Calculated properties

Fe_i in beta-Ga2O3 (q = +3, spin state 2S = 5) was studied in r²SCAN, where its radial distance R of the 2 nearest O atoms from Fe equals 1.85 Å, its Fe–O bond-stretching force constant (2 nearest O neighbours) equals 13.9 eV/Å², its separation between iron and its 3rd closest neighbouring oxygen atom equals 1.95 Å, its Fe–O bond-stretching force constant k (3rd closest O atom) equals 7.6 eV/Å², its interatomic distance r(Fe–O) to the 4th closest O atom equals 2.08 Å and its bond-stretching force constant k between Fe and its 4th closest O atom equals 2.3 eV/Å².